GGA-PBE gives MoSi₇C₈ (No. 160) a mean atomic volume of 10.8 Å³ per atom.
GW (G0W0@PBE) gives LaYO3 (P3m1) (+3% biaxial strain in the (0001) plane, other dimensions held) a calculated band gap of 5.48 eV.
GGA-PBE predicts that Sc₂GaIn₂Sb₅ (No. 44) has a ρ of 4.702 g/cc, a mean nearest-neighbour (NN) spacing of 2.806 angstrom, a lattice constant a of 4.599 angstrom, a b lattice parameter of 23.11 angstrom, a lattice parameter c of 6.632 angstrom and an average nearest-neighbor distance at the 4-coordinate Sc site of 2.867 angstrom.
GGA-PBEsol predicts that PbTl₄Te₃ (No. 140) (+2.25% biaxial strain in the (001) plane) has an energy relative to the unstrained structure of 5.142 meV per atom and a mean biaxial stress (tension positive) of 1.293 GPa.